Within rev-vdW-DF2, the CH<sub>3</sub>CHO adsorbate on Ru(0001) is found to have a shortest interfacial C–Ru bond, adsorbate C to surface Ru of 2.15 Å, a shortest interfacial O–Ru bond, adsorbate O to surface Ru of 2.14 Å, a longest C–H bond in the adsorbed species of 1.11 Å, a C-C bond length of the adsorbed species of 1.51 Å and a length of the C–O bond in the adsorbed state of 1.42 Å.